Computed values

1. monoclinic HfO2 (P2_1/c, monoclinic), vacancy–Sn complex (Va_O–Sn_Hf), oxygen site having 3 hafnium neighbours, mean distance 2.08 Å, excess of spin-up over spin-down worth 0 μB at charge 0 and 1 μB at charge -1: DD-r2SCAN offset ΔQ of the potential energy curve minima for charge states 0 and -1 3.59 amu^½ Å, ΔR_max between charge states 0 and -1 0.37 Å
2. amorphous Al2O3 with 7.2 OH per 100 Å² of surface, H2 adsorbed on a full inhibitor layer of acetylacetone (enol) (bound by Hacac + OH* → C5H7O2* + H2O; 3.6 per nm²), surface cell area 1.11 nm²: rev-vdW-DF2//r2SCAN+rVV10 (remark: r2SCAN+rVV10 missed its lab check on layers' densities and losses; one patch of a glass that a learned potential made; the slab has a lower form) energy change on adsorption of the intact molecule (negative if bound) -0.14 eV
3. [Al(H2O)6]3+ + C3H6NO3- = [Al(C3H6NO3)(H2O)4]2+ + 2 H2O (aqueous), ligand, in any protonation state: L-serinate: ωB97M-V/SMD//B3LYP-D4 with no outer waters (remark: this method missed its lab check; the method's mean absolute error on like measurements is 8.1 log units) log10 of the association constant at 25 °C 19.5, standard Gibbs free energy of reaction at 25 °C -111.3 kJ mol⁻¹
4. isolated system of one neutral hafnium atom and one neutral bismuth atom, ΔE = E_pair − ΣE_atom, lowest electronic state identified: scalar-relativistic r2SCAN (remark: not checked against measurements; lacks spin-orbit coupling, which matters here) potential energy of interaction with the atoms 2 Å apart 3.586 eV, potential energy of interaction with the atoms 2.2 Å apart -0.388 eV, potential energy of interaction with the atoms 2.4 Å apart -1.932 eV
5. gaseous Ru(CO)4(thf)⁺, cation of: tetracarbonyl(tetrahydrofuran)ruthenium: ωB97M-V//ωB97X-D3(BJ) ground-state multiplicity 2
6. amorphous InGaZnO4 of low density (4.75 g/cm³), O atom (bonded to 1 In and 2 Ga; 3.06 Å from the defect) at interstitial H (charge -1; as H on metal; nearest metals Ga at 1.6 Å, In at 2.3 Å, Zn at 2.7 Å, Ga at 3.0 Å and Ga at 3.0 Å): r²SCAN (remark: not checked against measurements; a learned potential made the glass; usually not the lowest form at this charge; includes a lasting rearrangement of the glass; without the cell's charged background, about 0.2 eV higher per unit of positive charge; with the core hole its sign may differ) ΔEB(O 1s, initial state) with respect to the pristine-film O average 0.49 eV, change in the atom's initial-state O 1s binding energy on introducing the defect -0.16 eV
7. α-cristobalite SiO2(101) with 4.9 single silanols per nm², O atom (in Cl3H3HfO4Ta; bonded to Ta and Hf; accepting an H bond from O) of the adsorbed product of the step Ta-O-H* + HfCl4 → Ta-O-HfCl3* + HCl (earlier: TaCl5 binds at O-H and loses Cl as HCl, then H2O replaces the grafted group's Cl with OH, releasing HCl (four times)), coverage 0.61 per nm²: PBEsol ΔSCF on r2SCAN+rVV10 geometries (remark: not checked against measurements; the product may have lower forms) XPS chemical shift of O 1s vs. O bonded to 2 H in H2O(g) -3.39 eV
8. cristobalite-like GeSe2 (I-42d), F on Se's site, in the growth that favours it most, with chemical potentials relative to the elements of -3.32 eV for F and -0.42 eV for Se: r2SCAN+rVV10 with HSE06 band edges (remark: not checked against measurements) formation energy in the +1 charge state with the Fermi level at the valence band maximum 0.26 eV, formation energy in the -1 charge state with the Fermi level at the valence band maximum 2.36 eV
9. CaZn2Al2 (I4/mmm, tetragonal), J ⟂ [010] within the (101) surface plane, single crystal, Fuchs-Sondheimer-type diffuse surfaces with p = 0: r2SCAN + a Boltzmann size-effect model (remark: not checked against measurements; its bulk resistivity comes from a calculation that missed its lab check) square-wire resistivity at 295 K and 5 nm linewidth 31.8 uOhm cm, square-wire resistivity at 295 K and 10 nm linewidth 21.0 uOhm cm, square-wire resistivity at 295 K and 20 nm linewidth 15.4 uOhm cm
10. the gas-phase dissociative ionization e⁻ + ZrCl(NH2)3 → ZrCl(NH2)2 + NH2⁺ + 2 e⁻: PBE0-D3(BJ)//ωB97X-D3(BJ) (remark: not checked against measurements) thermodynamic threshold energy at 0 K 15.22 eV
11. β-Si3N4(0001) with 6.0 NH2 and 6.0 NH per nm², surface N atom (bonded to H and Si, and to Ta of the adsorbate; donating an H bond to N; 0.1 Å above the adsorbate-free surface's top heavy atom) beside the adsorbed product of the step N-Ta(NMe2)4* + NH3 → N-Ta(NH2)(NMe2)3* + HNMe2 (earlier: Ta(NMe2)5 binds at N-H and loses NMe2 as HNMe2), coverage 0.67 per nm²: HSE06 ΔSCF on r2SCAN+rVV10 geometries (remark: its lab check passed, but had no case like this; the product may have lower forms) N 1s XPS peak position on a binding-energy scale zeroed at the adsorbate-free surface's vacuum level and calibrated with one measured line 401.01 eV, N 1s binding energy shift relative to the substrate peak 0.58 eV
12. F⁻-induced Si–N scission of Si(OSiH3)(NH2)2-NHSiH3 (SiON cluster model) in water, with 3 extra explicit water molecules and 1 M etchant, via an associative route: PBE0-D3(BJ)/SMD//B3LYP-D4 (remark: this method missed its lab check) free energy of the pre-reaction complex with respect to the isolated reactants at 25 °C 21.0 kJ mol⁻¹, ΔG‡(TS1) vs. separated reactants (Si–F formation, 25 °C) 54.2 kJ mol⁻¹, ΔG of the first intermediate (adduct) vs. separated reactants at 25 °C 28.7 kJ mol⁻¹, ΔG(separated reactants → adduct Int2) at 25 °C 70.5 kJ mol⁻¹, ΔG(TS3, Si–N cleavage) vs. separated reactants at 25 °C 78.1 kJ mol⁻¹, free energy of the product complex with respect to the isolated reactants at 25 °C 12.4 kJ mol⁻¹
13. ZnO:Mg (50 cat%), layered hexagonal structure with the layers fixed flat, epitaxial constraint: wurtzite-phase (0001), biaxial strain +1%, single quasirandom configuration, Zn24Mg24O48: r²SCAN (remark: not checked against measurements) a 3.287 Å, lattice constant c 4.554 Å
14. the reaction Ta(CH3OH)(CH3O)2(NH)* → Ta(CH3O)2(NH)* + CH3OH* on N-terminated ε-TaN(10-11): optB88-vdW//rev-vdW-DF2 (remark: the same calculation in rev-vdW-DF2 missed its lab check) forward activation barrier from the adsorbed reactant 0.53 eV
15. a regular Hf-O bond near the interface of amorphous HfO2 on amorphous InGaZn4O7, 1.7 Å into the amorphous HfO2 from interface 2, total charge 0, reaction: among the atoms of Hf-O + HF, a step that breaks In-F, Zn-F, Hf-O, Hf-O and O-H and forms Zn-O, O-H, Hf-F and Hf-F: RPBE (remark: one path at one site in one model; a more direct path may be much lower; may include a change elsewhere in the stack; not checked against measurements) saddle-point energy relative to the neutral site and HF at infinite separation 2.12 eV
16. BiScO3 in the ilmenite (FeTiO3-type) structure, space group R-3, zero stress: r2SCAN+rVV10 (remark: not checked against measurements; the ilmenite-type cell's phonons weren't tested) average distance from Bi to its bonded neighbors 2.111 Å, effective coordination number of Bi 3, average distance from Sc to its bonded neighbors 2.105 Å, effective coordination number of Sc 6